DFT results

rhombohedral CrFe<sub>3</sub>O<sub>6</sub> [R3, #146] / GGA-PBEsol (remark: doubtful: the gap is so narrow that the bands may be inverted) / hole effective mass (harmonic mean over directions) 1.824 m0
Al<sub>2</sub>SeS, free-standing 2D crystal / r²SCAN+D3(BJ) (remark: doubtful) / hole effective mass (harmonic mean over directions) 2.861 m0
SrLuGaO4 [I4mm] / r²SCAN / hole effective mass (harmonic mean over directions) 1.512 m0
NaAgTa2O6 [R3] / GGA-PBEsol / hole effective mass (harmonic mean over directions) 1.995 m0
rhombohedral K<sub>4</sub>CdAs<sub>2</sub> [R-3m, #166] / DFT-LDA / hole effective mass (harmonic mean over directions) 1.902 m0
Cs2AgBiCl6 double perovskite [Fm-3m], -3.6% biaxial strain in the (111) plane, other dimensions held / r²SCAN / hole effective mass (harmonic mean over directions) 0.383 m0 / E<sub>strained</sub> − E<sub>unstrained</sub> 19.55 meV per atom / direction-averaged in-plane stress σ<sub>ip</sub> (positive for tension) -2.842 GPa
CsPbF3 [Pm-3m], on the lattice of CsCaF3 / GGA-PBE / hole effective mass (harmonic mean over directions) 0.252 m0
rhombohedral Ga<sub>3</sub>Al<sub>2</sub>N<sub>5</sub> [R3m, #160], (0001) plane strained biaxially by +1.5% / r²SCAN+rVV10 / hole effective mass (harmonic mean over directions) 0.572 m0
rhombohedral Li<sub>2</sub>BiNbO<sub>6</sub> [R-3, #148], 2 GPa / GGA-PBE / hole effective mass (harmonic mean over directions) 2.213 m0
orthorhombic ZrSi<sub>3</sub>O<sub>8</sub> [Fmm2, #42], (100) plane strained biaxially by +3% / AM05 (remark: doubtful) / hole effective mass (harmonic mean over directions) 1.686 m0
cubic ZnTe [F-43m, #216], (001) plane strained biaxially by +3.6% / r²SCAN / hole effective mass (harmonic mean over directions) 0.221 m0 / E<sub>strained</sub> − E<sub>unstrained</sub> 14.57 meV per atom / direction-averaged in-plane stress σ<sub>ip</sub> (positive for tension) 2.209 GPa [lab value: unstrained ZnTe (zincblende, F-43m): hole mass 0.6 m_e]
rhombohedral B<sub>6</sub>N<sub>5</sub>As [R32, #155], 4.5 GPa / GFN1-xTB (tight binding) / hole effective mass (harmonic mean over directions) 0.737 m0